First-principles data

compound & symmetry & system & method & remark & result & observed \\
\hline
Cu1 Ga1 S4 Zn2 & I$\bar{4}$2m & - & DFT (r2SCAN) & - & high-frequency dielectric constant 6.29; lowest optical phonon frequency at Γ 87 cm^-1; highest Γ-point phonon frequency including LO–TO splitting 378 cm^-1; mean polar phonon frequency 278 cm^-1 & - \\
Cu6GeWS8 & F-43m & - & DFT (r2SCAN) & - & G 26 GPa; Young modulus 70 GPa & - \\
tantalum ditelluride (TaTe$_2$) & P6$_3$/mmc & wavelength: 633, thickness: 10 & DFT (r2SCAN) & - & lowest plasma energy ħω_p over all polarisations 2.07 eV; intermediate-to-maximum principal plasma frequency ratio 1; 633 nm reflectivity 32 %; plasmonic figure of merit −ε′/ε″ at 633 nm 0.00; lightness in CIE L*a*b* colour space 65; colour coordinate a* -1 & - \\
strontium orthoborate (Sr$_3$(BO$_3$)$_2$) & R$\bar{3}$c & (0001)-oriented surface & DFT (r2SCAN) & - & IP 4.74 eV & - \\
CdI2-type rhodium ditelluride & - & - & DFT (r2SCAN) & - & root-mean-square band velocity at E$_F$ 7.09 10⁵ m/s; a-axis plasma frequency 5.82 eV; b-axis plasma frequency 5.82 eV; plasma frequency ω$_p$ along c 4.41 eV; average in-plane plasma frequency (r2SCAN) 5.82 eV & - \\
Cu2 Li1 Se4 Ta1 & P$\bar{4}$2m & (001)-oriented surface & DFT (r2SCAN) & - & IP 3.79 eV & - \\
As2Se3 & Pnma & - & AMSET without the carriers' screening of phonons (r2SCAN's bands fitted to HSE06's, with spin-orbit coupling) & - & relative contribution of polar optical phonons to hole scattering in the pure crystal at 600 K 88 %; p-type power factor anisotropy at 600 K (AMSET, best-axis peak over worst-axis value at the same doping) 41.6; (S²σ)_max for hole doping along the highest-PF axis (AMSET, T = 600 K) 14.8 μW/(cm K²); hole conductivity σ$_p$ from AMSET (10¹⁹ holes/cm³, 600 K) 5 S/cm; hole mobility at p = 10¹⁹ cm⁻³ and 600 K (AMSET) 3 cm²/(V s) & - \\
Ge1 Ni1 Si1 Y1 & Cmcm & - & r2SCAN, from the optical spectrum & - & free-carrier plasma energy 4.73 eV & - \\
Dy4MgS7 & Cm & - & r2SCAN+rVV10 & - & ΔE$_f$ -2.29 eV/atom & - \\
arsenic pentasulfide (As$_4$S$_{10}$) & R3c & - & DD-RSH-CAM with spin-orbit coupling & - & computed band-gap energy 4.00 eV & As4S10 (amorphous): optical gap = 2.2 eV (optical absorption edge) \\
La4InSb2 & I-42d & (301) surface & r2SCAN+rVV10 & - & surface energy per unit area 0.98 J/m2 & - \\
K1 Ta2 Te4 & C2/m & wavelength: 1550, thickness: 10 & r2SCAN, for the best-conducting or the mean polarisation & above a zero of ε1 at 0.44 eV that is too damped to count & lowest plasmon energy for the electric field along the most conductive direction or averaged over directions 16.30 eV & - \\
Ca1 Fe1 La1 O6 Ta1 & Pc & - & r2SCAN+U & - & mass density 6.75 g/cm3; E$_{hull}$ (compound itself excluded from the hull) -3 meV atom⁻¹ & - \\
Nb1 Sb1 Zr1 & I4/mmm & - & Meep, on r2SCAN & - & polarization extinction ratio (PER) of the wire grid at 365 nm 23.2 dB; optical transmission through the wire-grid polarizer (WGP) at 365 nm 66 % & - \\
Au2 Cd1 O4 & I4$_1$/amd & - & hybrid DFT (HSE06) & - & HSE06 lattice thermal conductivity in the a direction at 300 K from the phonon BTE 19.54 W m-1 K-1; κ$_{lat}$ along the b axis at 300 K from the phonon Boltzmann equation in HSE06 19.54 W m-1 K-1; component of the lattice thermal conductivity tensor along c at 300 K (DFT-HSE06, BTE) 1.74 W m-1 K-1; MFP below which phonons contribute 50% of κ$_{lat}$ at 300 K (HSE06, BTE) 55.7 nm; direction-averaged LTC in the isotopically pure limit at 300 K (phonon BTE at the HSE06 level) 13.66 W m-1 K-1; HSE06-BTE ratio of four-phonon to total scattering for heat-conducting modes at T = 300 K 12.2 % & - \\
Cu2 O2 Ra1 & I4$_1$/amd & - & Boltzmann equation in the hybrid HSE06 & - & ratio of coherences' conductivity κ$_C$ to total lattice thermal conductivity at 300 K (Boltzmann equation, HSE06) 9.55 %; ratio of largest to smallest principal lattice thermal conductivity at 300 K from the phonon Boltzmann equation at the HSE06 level 1.81; HSE06 lattice thermal conductivity along the least conductive direction at 300 K 1.96 W m-1 K-1; HSE06-BTE average phonon linewidth normalized by frequency at 300 K 3.72 %; average κ$_L$ at 300 K (HSE06, BTE) 3.02 W m-1 K-1 & - \\
CdI2-type silicon disulfide & P$\bar{3}$m1 & - & PBEsol, with HSE06's band energies & - & weighted hole mobility μ(m*$_{DOS}$/m$_e$)^(3/2) 320 cm²/(V s); ab-plane hole mobility μ$_h$ for tetragonal, trigonal or hexagonal symmetry 15 cm²/(V s) & - \\
Ga4 Li1 Sr1 & P$\bar{6}$m2 & - & DFT (r2SCAN) & - & bulk modulus B 49 GPa & - \\
Sc2GeO2 & I4/mmm & - & r2SCAN+rVV10 & - & computed band-gap energy 0.00 eV & - \\
Ir1 O9 P3 & P$\bar{1}$ & - & hybrid DFT (HSE06) & - & HSE06 BTE lattice thermal conductivity κ$_L$ in the best-conducting direction at 300 K 6.75 W m-1 K-1 & - \\
calcium pyrotantalate (Ca$_2$Ta$_2$O$_7$) & Fd$\bar{3}$m & - & Boltzmann equation in the hybrid HSE06 & - & ratio of coherences' conductivity κ$_C$ to total lattice thermal conductivity at 300 K (Boltzmann equation, HSE06) 20.61 %; ratio of largest to smallest principal lattice thermal conductivity at 300 K from the phonon Boltzmann equation at the HSE06 level 1.00; phonon thermal conductivity κ$_{ph}$ in the direction where it is lowest, from the Boltzmann equation with HSE06 at 300 K 3.20 W m-1 K-1; HSE06-BTE average phonon linewidth normalized by frequency at 300 K 3.56 %; directionally averaged HSE06 κ$_L$ at 300 K 3.2 W m-1 K-1 & - \\
K3Nb(O2)4 & I-42m & - & DD-r2SCANH with spin-orbit coupling & - & computed band-gap energy 7.01 eV & - \\
Bi1 Ho1 Sn1 & Cmcm & - & r2SCAN+rVV10 & 4f moments left out & magnetization M 0.00 μ_B/atom & - \\
MgHfO3 & R-3 & - & hybrid DFT (HSE06) & - & volume per atom 11.5 Å^3/atom & - \\
La2NiOsO6 & P21/c & (11-3) surface & DFT (r2SCAN) & - & surface energy per unit area 1.32 J/m2 & - \\
Cu1 In2 Li1 Te4 & I$\bar{4}$ & - & r2SCAN with independent particles and HSE06's gap, at long wavelengths & - & Δn(ω→0) in the IPA 0.050; static refractive index in the independent-particle approximation 2.82 & - \\
Sc2Zr2O7 & Fd-3m & - & hybrid DFT (HSE06) & - & computed band-gap energy 3.29 eV & - \\
Ag1 Ba1 P1 & P6$_3$/mmc & - & PBEsol, with the gap widened to HSE06's & - & optical dielectric constant ε$_∞$ with the gap opened to match HSE06 15.0; static dielectric constant with the band gap corrected to the HSE06 value 29.8 & - \\
P1 Sb3 Sn2 Zn2 & C2 & - & hybrid DFT (HSE06) & - & computed band-gap energy 0.62 eV & - \\
Al2 Mg1 N4 Si1 & I$\bar{4}$2m & - & DFT (r2SCAN) & - & G 120 GPa; Young modulus 301 GPa & - \\
La2PdSe3 & Pnma & - & r2SCAN+rVV10 & - & G 23 GPa; Young modulus 63 GPa & - \\
lanthanum zirconate (La$_2$Zr$_2$O$_7$) & C2/m & - & Meep, on r2SCAN with the gap of HSE06 & - & flat-lens zone efficiency at λ = 365 nm 47.3 % & - \\